First-principles data

formula; space group; functional; width of the hyperbolic frequency range [eV]; ⟨ε2^inter⟩ (800–2500 nm)
TiV2Rh9; P4/mmm; r²SCAN; 0.00; 61
Pt3Pd9Sr; No. 12; r²SCAN; 0.00; 57
ZnNi6Mo; No. 123; r²SCAN; 0.00; 70
AlZn4Ag3La2; No. 115; r²SCAN; 0.00; 42
Bi2InPd3; No. 63; r²SCAN; 0.00; 55
AlZn17Ca; No. 160; r²SCAN; 0.00; 81
Ta2Co; I4/mcm; r²SCAN; 0.00; 53
Pt15PdMg4; No. 123; r²SCAN; 0.00; 58
In5Au4Ca; No. 12; r²SCAN; 0.00; 59
Ni7Hf2; No. 12; r²SCAN; 0.00; 51
Al6ZnCu10; No. 162; r²SCAN; 0.00; 38
SmPd2Ge2; I4/mmm; r²SCAN; 0.00; 25
NiSe2; No. 164; r²SCAN+rVV10; 0.00; 34
Ag3Mg6Sr2; No. 189; r²SCAN; 0.00; 35
Ag2Al; P21/m; r²SCAN; 0.00; 40
Pt3MgSi; No. 8; r²SCAN; 0.00; 43